| formula | symmetry | case | method | remark | result |
|---|---|---|---|---|---|
| Nb2WReSe8 | Pmm2 | - | DFT-PBEsol | - | density of states within about 0.4 eV of the Fermi level 0.526 states/eV per atom; spin polarisation near the Fermi level 1.11 %; largest spin moment on one atom 0.111 μB |
| Pt6NbAl8 | Cm | middle pair | BEEF-vdW | - | density of states within about 0.4 eV of the Fermi level 0.325 states/eV per atom |
| Co2Pt2Ni5 | C2/m | - | PBEsol+SOC | - | density of states within about 0.4 eV of the Fermi level 1.357 states/eV per atom; largest spin moment on one atom 1.799 μB; largest orbital moment on one atom, in size 0.082 μB |
| In3S4 | I41/amd | Zn substitutional on In (ZnIn) (6-fold site), 1 in 12 | r2SCAN+D3(BJ)-ATM | - | density of states within about 0.4 eV of the Fermi level 0.273 states/eV per atom |
| YPd4P2 | C2/m | Ag substitutional on Pd (AgPd) (site 2 of 2), 1 in 16 | r2SCAN+rVV10 | - | density of states within about 0.4 eV of the Fermi level 0.370 states/eV per atom |
| CrPd9Au2 | P4/mmm | neutral Au on the Pd site (AuPd) (site 2 of 4), 24-atom cell | DFT-r2SCAN | not the ground state | density of states within about 0.4 eV of the Fermi level 1.044 states/eV per atom; spin polarisation near the Fermi level 19.97 %; largest spin moment on one atom 3.216 μB |
| Cu4Ge2S2TeSe3 | P1 | - | DFT-r2SCAN | - | density of states within about 0.4 eV of the Fermi level 0.257 states/eV per atom; energy of mixing from Cu2GeSSe2 and Cu2GeSTe2 in the Imm2 structure 8.965 meV/atom |
| B8 AlP | - | (11-20) surface plane, 8.9 Å film | r2SCAN+D4 | - | density of states within about 0.4 eV of the Fermi level 0.183 states/eV per atom |
| NiAs-type TiS | - | Cu substitutional on Ti (CuTi), 1 in 18 | DFT-PBEsol | - | density of states within about 0.4 eV of the Fermi level 0.595 states/eV per atom |
| SrLaCu2Sb2 | P-3m1 | K substitutional on La (KLa), 1 in 4 | DFT-HSE06 | - | density of states within about 0.4 eV of the Fermi level 0.277 states/eV per atom |
| Sc3Au2Zn4 | C2/m | - | DFT-PBEsol | - | density of states within about 0.4 eV of the Fermi level 0.625 states/eV per atom |
| NiTe | R3m | Se substitutional on Te (SeTe), 1 in 15 | DFT-HSE06 | - | density of states within about 0.4 eV of the Fermi level 0.348 states/eV per atom |
| Sr3CaPd4Cu2Ge6 | Cm | - | vdW-DF2 | - | density of states within about 0.4 eV of the Fermi level 0.534 states/eV per atom |
| La6GeSe5 | C2/m | I substitutional on Se (ISe) (site 3 of 3), 1 in 15 | SCAN+rVV10 | - | density of states within about 0.4 eV of the Fermi level 0.501 states/eV per atom |
| InFeF3 | Pm-3m | - | r2SCAN+rVV10 | - | density of states within about 0.4 eV of the Fermi level 0.673 states/eV per atom; spin polarisation near the Fermi level -99.88 %; largest spin moment on one atom 3.614 μB |
| rocksalt HfC | Fm-3m | Pd substitutional on Hf (PdHf), 25% Pd | DFT-HSE06 | - | density of states within about 0.4 eV of the Fermi level 0.285 states/eV per atom |
| Hf2V3Pt | R-3m | - | rev-vdW-DF2 | - | density of states within about 0.4 eV of the Fermi level 0.895 states/eV per atom |
| MoPd3Rh5 | Imm2 | - | optB88-vdW | - | density of states within about 0.4 eV of the Fermi level 1.034 states/eV per atom |
| Sr2AuZn5 | P21/m | Pd substitutional on Au (PdAu), 1 in 4 | DFT-r2SCAN | - | density of states within about 0.4 eV of the Fermi level 0.477 states/eV per atom |
| NbPt2S3Te3 | Cm | - | HLE17 | - | density of states within about 0.4 eV of the Fermi level 0.574 states/eV per atom |
| MgCu6Si2 | P4/mmm | neutral Si vacancy (VSi), 36-atom cell | DFT-r2SCAN | - | density of states within about 0.4 eV of the Fermi level 0.280 states/eV per atom |
| ScMn2Al4 | I4/mmm | - | MS1 | - | density of states within about 0.4 eV of the Fermi level 0.497 states/eV per atom; spin polarisation near the Fermi level -22.58 %; largest spin moment on one atom 2.538 μB |
| Sr2RuRhGe2 | P-4m2 | - | DFT-PBEsol | - | density of states within about 0.4 eV of the Fermi level 0.542 states/eV per atom |
| NiAuSn6 | C2/m | - | AM05 | doubtful | density of states within about 0.4 eV of the Fermi level 0.472 states/eV per atom |